| Crystal | System | Method | Result |
|---|---|---|---|
| product complex of the gas-phase ligand exchange Cu(P(CH3)3)(acac) + AlCl3 → Cu(P(CH3)3)Cl + Al(acac)Cl2 | singlet; acac: acetylacetonate | ωB97X-D3(BJ) | Cu-O distance (bond that the reaction breaks) 2.83 Å; Cu-O Mayer bond order (bond that the reaction breaks) 0.00; Al-Cl distance (bond that the reaction breaks) 4.04 Å; Al-Cl Mayer bond order (bond that the reaction breaks) 0.04; Cu-Cl distance (bond that the reaction forms) 2.15 Å; Cu-Cl Mayer bond order (bond that the reaction forms) 0.82 |
| the gas-phase protolysis Cu(hfac)(cod) + HI → Cu(cod)I + Hhfac | Hhfac: hexafluoroacetylacetone (enol), cod: 1,5-cyclooctadiene, hfac: hexafluoroacetylacetonate | ωB97X-D3(BJ) | Cu-O distance (reacting bond in the first reactant) 1.99 Å; Cu-O Mayer bond order (reacting bond in the first reactant) 0.80; Hirshfeld charge on the Cu in the first reactant 0.42 e; H-I distance (reacting bond in the second reactant) 1.61 Å; H-I Mayer bond order (reacting bond in the second reactant) 0.99 |